Simulation summary

r2SCAN+rVV10 run on BaGa2Te4 in P4/nbm, #125 finished: heat of formation = -0.93 eV/atom